An N atom (in C8H25HfN4; bonded to H, 2 C and Hf; donating 2 H bonds to O) of reacted Hf(NMe2)4 (turned into C8H25HfN4 (with H from the slab, on O)) on (0001) surface of 4H-SiC with every top-layer Si atom terminated by a single OH (surface coverage 1.02 nm⁻²) was studied in PBEsol ΔSCF on r2SCAN+rVV10 geometries (remark: its lab check passed, but had no case like this; an idealized termination; other products may be lower), where its N 1s core ionization energy (relative to the vacuum level of the surface with no adsorbate, calibrated using one experimental peak) equals 405.00 eV. The reaction O-H* + O-Mo(NtBu)2(NMe2)* → (O)2Mo(NtBu)2* + HNMe2 (later ligand exchange; following O-H* + Mo(NtBu)2(NMe2)2 → O-Mo(NtBu)2(NMe2)* + HNMe2; the grafted Mo is bonded to one O of the surface) on amorphous SiO2 with 4.1 OH/nm² (1.45 nm² simulation cell) was studied in r2SCAN+rVV10 (remark: may be largely strain; one patch of a glass that a learned potential made), where its interatomic distance of the newly created Mo-O bond in the reaction product equals 1.97 Å.